At the r²SCAN+rVV10 level, the reaction N-H* + InEt3 → N-InEt2* + C2H6 (first ligand exchange) on NH2/NH-terminated β-Si3N4(0001) (6.0 and 6.0 nm⁻², respectively) (1.50 nm² cell) (remark: this method missed its lab check on barriers) shows an activation barrier (from the adsorbed state) of 1.32 eV, a transition-state energy (relative to the separated reactants) of 0.07 eV, a reverse barrier (from the adsorbed products) of 1.34 eV and an overall barrier (largest rise from any state to a later one, desorption included) of 1.32 eV.
According to r2SCAN, an O atom (bonded to 3 Ga at 1.84 to 2.05 Å) in amorphous GaZnO_x (Ga/Zn = 5/1) (defect-free, quenched sample 8) (remark: such values missed their lab check; a learned potential made the glass) has a quadrupole coupling C_Q of ¹⁷O of 5.15 MHz and a field-gradient asymmetry η of 0.68.
At the r2SCAN level, a Ga atom (bonded to 4 O; 3.64 Å from the defect) at an O vacancy (charge +2; the missing O was bonded to 2 Ga and 1 Zn; nearest metals Zn at 1.5 Å, Ga at 2.1 Å, Ga at 2.9 Å, Zn at 3.1 Å and Ga at 3.3 Å) in amorphous GaZnO_x (Ga/Zn = 1/1) (remark: such values missed their lab check; a learned potential made the glass; includes a lasting rearrangement of the glass) shows a quadrupole coupling C_Q of ⁷¹Ga of -16.7 MHz and a field-gradient asymmetry η of 0.69.
At the HSE06 ΔSCF on r²SCAN+rVV10 geometries level, a C atom (in C2F3O2; bonded to 2 O and C) of the adsorbed product of the step OH* + CF3COOH → O2CCF3* + H2O on hydroxylated bixbyite In2O3(111), with 3.4 bridging OH per nm² (coverage 0.56 per nm²) (remark: not checked against measurements; the product may have lower forms; less sure, as electrons probably drifted into a level that the hole pulls down) shows a core-level C 1s binding-energy shift (relative to C bonded to 2 O and C in gaseous CF3COOH) of -2.86 eV.